Computed values

Crystal; Space group; Method; Result
C3H2F3N3S; P2_1/c, no. 14; r²SCAN+rVV10 shifted to the HSE06 gap; "n(589 nm) at 46° from the a axis 1.60; n (E ∥ b, λ = 589 nm) 1.82; index of refraction at 589 nm for light polarized 18° from the c-axis 1.83"
C9H9BrO; P2_1/c, no. 14; r²SCAN+rVV10 shifted to the HSE06 gap; "n(589 nm) at 19° from the a axis 1.76; n (E ∥ b, λ = 589 nm) 1.78; index of refraction at 589 nm for light polarized 49° from the c-axis 1.86"
PS2; C2, no. 5; r²SCAN+rVV10 shifted to the HSE06 gap; "index of refraction at 589 nm for light polarized perpendicular to the ab-plane 2.44; n (E ∥ b, λ = 589 nm) 2.61; index of refraction along a at a wavelength of 589 nm 2.95"
FeInCr2O8; C2/m; r²SCAN+U shifted to the HSE06 gap; "n(589 nm) at 24° from the a axis 1.43; n (E ∥ b, λ = 589 nm) 1.20; index of refraction at 589 nm for light polarized 23° from the c-axis 2.02"